First-principles data

We ran LAK on LaYCuZn (P4mm) and found that its cell volume per atom is 25.0 Å^3/atom.

We ran r2SCAN+rVV10 on Ni₂V (#63) and found that its enthalpy of formation is -0.22 eV per atom.

We ran LDA on In₂Au₃Sc₂ (#166) and found that its computed E_gap is 0.00 eV.

When Ba₂NF (#166) is calculated with r²SCAN, the unit-cell parameter a is 3.994 Å, the lattice parameter c is 19.92 Å, the mass density is 5.569 g cm⁻³, the nearest-neighbor distance averaged over all atoms is 2.799 Å, the shortest bond length from F to its first coordination sphere is 2.935 Å and the longest F bond length in the first coordination shell is 2.935 Å.

We ran HISS on AgFe2IO6 (R3) and found that its computed lowest direct band-gap energy E_dir is 4.123 eV, its C11 is 167.2 GPa, its C12 is 101.2 GPa, its C13 is 29.12 GPa, its C33 is 92.14 GPa and its C44 is -7.52 GPa.

When NbAlPb₂O₆ (#25) is calculated with M05-2X, the computed lowest direct band-gap energy E_dir is 5.775 eV.

We ran GGA-PBEsol on Cd₄PbTe₂Se₃ (#8) and found that its bulk modulus B0 is 32 GPa.

When GeS2 (I-42d) (+2.4% uniaxial strain along [110]) is calculated with DD-RSH-CAM, the computed lowest direct band-gap energy E_dir is 4.405 eV.